DFT results

Task: estimate the r2SCAN+U result for the CuCrO2(10-10) surface in #194 (terminated by CuO2 over 2 Cr, from the bulk band edges).
Answer: IP 5.21 eV